r2SCAN+D3(BJ) run on Al5PAs4 (R-3m, rhombohedral), uniaxially strained by +1.2% along [0001] finished: N(E) within ~0.2 eV of E_F = 0.311 states/eV per atom
MS2 run on Pt3AgZn2 (P4/mmm) (remark: doubtful: it includes the strain energy of another functional's geometry) finished: enthalpy of formation = -0.38 eV per atom
MACE-MPA-0 (machine-learned potential) run on Ca2IrGaO6 (C2/m, monoclinic) (remark: without LO-TO splitting) finished: highest optical phonon frequency at Γ = 673 1/cm
HSE06 run on Sc4Ir3 (R-3m, rhombohedral), uniaxially strained by -0.5% along [11-20] finished: N(E) within ~0.2 eV of E_F = 0.540 states/eV per atom, strain energy per atom = 0.157 meV/atom, tension-positive uniaxial stress = -0.603 GPa
r2SCAN run on MoNiAg2Al6 (Amm2, orthorhombic), uniaxially strained by -1% along [100] finished: first-shell Al bond distance (max.) = 3.197 Å, avg. transverse strain ε_T = 0.308 %
SevenNet-0 (machine-learned potential) run on Ca2Ag2ZrSe4S (Cm, monoclinic) finished: G_VRH = 18.41 GPa, isotropic Young's modulus in the Voigt–Reuss–Hill (VRH) scheme = 49.06 GPa, isotropic Poisson ratio (VRH) = 0.332, polycrystalline longitudinal elastic wave velocity v_l = 3.788 km/s, polycrystalline transverse sound velocity = 1.899 km/s, Debye temperature from elastic wave velocities = 220.1 K
PBEsol run on Cr4AgZnS8 (F-43m, cubic) finished: N(E) within ~0.4 eV of E_F = 0.357 states/eV per atom, spin polarization P close to the Fermi level = 87.90 %, G_VRH = 29.85 GPa, isotropic Young's modulus in the Voigt–Reuss–Hill (VRH) scheme = 81.27 GPa, c11 = 130.1 GPa, c12 = 81.50 GPa
mTASK run on SiF4 (C2/c, monoclinic) finished: CBM effective mass = 0.70 mₑ
HISS run on MnCo3Ni2 (Amm2, orthorhombic) finished: magnetization M = 1.81 μB per atom
r2SCAN run on Sr2VPtO6 (Fm-3m) finished: volume = 12.1 Å^3/atom
PBEsol run on CdSnAsSb (Cc, monoclinic), uniaxially strained by -1% along [001] finished: volume = 30.9 Å^3/atom
PBEsol run on TiAgF6 (P-1) finished: magnetization M = 0.12 μB per atom
PBEsol run on Pd5Cu3 (P6_3/mcm, hexagonal) finished: N(E) within ~0.4 eV of E_F = 1.167 states/eV per atom, E − E(P4/mmm) = 135.9 meV/atom
PBEsol run on MnFe5Ga2 (I4/mmm, tetragonal) finished: magnetization M = 1.41 μB per atom
PET-OMAD-S (machine-learned potential) run on NbPdSi (Pnma), -1% biaxial strain in the (001) plane finished: volume = 14.6 Å^3/atom
HSE12s run on NbRu5CoAl5 (I-4m2, tetragonal) finished: volume = 13.2 Å^3/atom
PET-MAD-S 1.6 (machine-learned potential) run on Fr4CaP2 (R-3m, rhombohedral) finished: enthalpy of formation = -0.32 eV per atom
MACE-MPA-0 (machine-learned potential) run on LaGaN2 (P3121), -2.4% uniaxial strain along [0001] finished: strain energy per atom = 3.725 meV/atom, tension-positive uniaxial stress = -3.232 GPa
PBEsol run on TaCo2 (Fd-3m, cubic), uniaxially strained by -1.5% along [111] finished: N(E) within ~0.2 eV of E_F = 1.399 states/eV per atom, spin polarization P close to the Fermi level = -15.96 %, largest on-site spin moment = 0.351 Bohr magnetons, strain energy per atom = 3.578 meV/atom, tension-positive uniaxial stress = -6.251 GPa
r2SCAN run on Mg2Hg3Zn2Te7 (R3m, rhombohedral), biaxial ε_∥ = -2.25%, (10-10) plane finished: unit-cell parameter a = 4.579 Å, lattice parameter c = 76.26 Å, ρ_calc = 6.164 g/cm³, avg. NN distance r_NN = 2.724 Å, smallest first-neighbour distance of zinc = 2.636 Å, first-shell Zn bond distance (max.) = 2.747 Å
MS-PBEl run on InScPt2Ga2 (P-3m1, trigonal), at a pressure of 2.5 GPa (remark: doubtful: the cell may not be fully relaxed) finished: N(E) within ~0.2 eV of E_F = 0.405 states/eV per atom
HSE06 run on U2Zr (P6/mmm, hexagonal) finished: N(E) within ~0.2 eV of E_F = 1.072 states/eV per atom, average electron speed at the Fermi level = 3.184 10⁵ m/s
rVV10 run on C5H10N10S2 (P-1) finished: theoretical band gap E_g = 1.09 eV
BEEF-vdW run on CsCN (R3m, rhombohedral) finished: volume = 28.1 Å^3/atom